Computed values

V_O + N near the interface of a-HfO2 on a-In3GaZn2O8, 0.1 Å into the amorphous HfO2 from interface 1 by r2SCAN (remark: one site in one model; a metastable level in HSE06; the same calculation in HSE06 missed its lab check) => ε(+2/+1) − E_VBM, a-In3GaZn2O8 0.25 eV, ε(+1/0) − E_VBM, a-In3GaZn2O8 0.97 eV, ε(0/-1) − E_VBM, a-In3GaZn2O8 0.75 eV
V_O near the a-Al2O3/a-In3GaZn2O8 interface, 0.1 Å into the amorphous In3GaZn2O8 from interface 1, at a site bonded to 1 Al + 1 Ga + 1 In by HSE06 (remark: one site in one model; one charge is only metastable; the glass itself may hold the carrier; a lower structure may be missing; this method missed its lab check) => ε(+2/0) − E_VBM, a-In3GaZn2O8 3.05 eV, trap level (+2/0) below EC of a-In3GaZn2O8 -0.79 eV, ε(+2/0) − E_VBM, a-Al2O3 2.87 eV, trap level (+2/0) below EC of a-Al2O3 2.56 eV